Calculated properties

Crystal, System, Method, Remark, Segregation energy from a substitutional site in bulk Cu (negative if bound) [eV]
Ta in the fcc-Cu Σ9(111)/(-1-15)[1-10] asymmetric tilt GB, "substituted for the most compressed Cu atom, one solute atom per 1.00 nm² of grain boundary", r²SCAN, this method missed its lab check, 0.39